{"compound": "In₁₂Ga₄Ir₂O₁₅", "space_group": "Pnn2, no. 34", "method": "r2SCAN shifted to the HSE06 gap", "refractive index at long wavelengths": 2.50, "electronic permittivity": 6.25, "refractive index at 589 nm": 2.76, "birefringence at long wavelengths": 0.158, "birefringence at 589 nm": 0.275, "onset of direct absorption at 1 per μm [eV]": 2.52}